We ran DFT (r2SCAN) on the (10-10) surface of GaF3 (R-3c) (5.8 Å film) and found that its E<sub>vac</sub> − E<sub>VBM</sub> is 10.29 eV. We ran DFT (r2SCAN) on the (110) surface of zircon-type ScAsO4 (I41/amd) (7.1 Å film) and found that its E<sub>vac</sub> − E<sub>VBM</sub> is 8.19 eV. We ran DFT (LDA) on the (11-20) surface of KNaCu<sub>2</sub>Te<sub>2</sub> (P-3m1) (11.0 Å thick film) and found that its E<sub>vac</sub> − E<sub>VBM</sub> is 4.33 eV. When the (110) surface of SiS<sub>2</sub> (Pna2<sub>1</sub>) (13.9 Å thick film) is calculated with optB88-vdW, the E<sub>vac</sub> − E<sub>VBM</sub> is 6.37 eV.